HSE predicts that a strontium–strontium defect pair (SrHf–SrHf) in ferroelectric orthorhombic HfO2 (remark: the host may rearrange around Sr_Hf–Sr_Hf(+2); the host may rearrange around Sr_Hf(+1)) has a binding energy (isolated defects minus complex) for Sr(Hf)^{•} + Sr(Hf)^{•} -> (Sr(Hf)-Sr(Hf))^{••} of 0.12 eV.
r²SCAN gives a (111)-oriented surface of double perovskite Ba2DyNbO6 (a half-occupied layer of Dy termination above BaO3, from the bulk band edges) (remark: 4f levels left out) an IP of 3.20 eV.
r²SCAN gives Se as a dilute alloying solute in θ-CuAl2 (I4/mcm, #140) (remark: it replaces Al) an E_sol at the solubility limit of 2.43 eV, a volume change of 5.5 Å³ per solute atom and a vacancy–solute binding energy at the most strongly binding neighbor site of 0.65 eV.
r²SCAN with HSE06 band edges gives the chromium interstitial (Cr(i)) in α-Si3N4 (growth conditions giving the lowest defect formation energy) (remark: further charges may be stable) a charge-state -3 formation energy (EF at the VB maximum) of 21.34 eV and a charge-state -4 formation energy (EF at the VB maximum) of 27.81 eV.
HSE gives a (110)-oriented surface of Sr2V3O8 (C2/m, #12) (O termination above O and SrV, from the bulk band edges) an IP of 5.51 eV.
r²SCAN with HSE06 band edges gives interstitial oxygen (O(i)) in Pr5Si2O8(SeO3)3F (P-1, #2) (growth conditions giving the lowest defect formation energy) (remark: further charges may be stable) a charge-state 0 formation energy (EF at the VB maximum) of 1.19 eV and a charge-state -2 formation energy (EF at the VB maximum) of 7.30 eV.
PBE0 gives a vacancy of N next to interstitial H in Si2N2O (Cmc21) (remark: v_N–H_i(+4) may not be converged; v_N–H_i can rearrange into a lower defect; at or just beyond a band edge in HSE06) a charge-state transition level (2+/4+) referenced to the VBM of 0.03 eV and a charge-state transition level (2+/4+) under the CBM of 7.33 eV.
HSE predicts that a (100)-oriented surface of Fe(BF4)F (C2/c, #15) (F termination above F and FeBF, from the bulk band edges) has an IP of 7.11 eV.